Calculated properties

According to PBEsol+D3(BJ), the (100) surface of Ga5P2As2Sb [C2] (4.5 Å film) (remark: doubtful: it includes the strain energy of another functional's geometry) has a surface energy σ of 1.4 J m⁻². According to BEEF-vdW, the (1 1 0) surface of L21 MnCo2Al (9.9-Å-thick slab) (remark: doubtful: it includes the strain energy of another functional's geometry) has a surface energy σ of 2.5 J m⁻². At the DFT (LDA) level, the (0001) surface of Au2Ag3 [R-3m] (11.8-Å-thick slab) (remark: doubtful: it includes the strain energy of another functional's geometry) shows a surface energy σ of 1.3 J m⁻². According to EAM (force field), the (0001) surface of MgNi3 [P6_3/mmc] (8.2-Å-thick slab) has a surface energy σ of 1.2 J m⁻².